[r2SCAN on r2SCAN+rVV10 geometries] hydroxylated monoclinic ZrO2(-111), with 4.5 bridging OH per nm², surface Zr atom (bonded to 6 O, and to S of the adsorbate; 1.2 Å below the adsorbate-free surface's top heavy atom) beside reacted HexSH (split into C6H13S (on Zr) and H (on O)), coverage 0.75 per nm² (remark: other products may be lower): Bader charge of Zr (ground state) = 2.62 e, Bader charge of Zr (with the core hole, counting its charge) = 2.60 e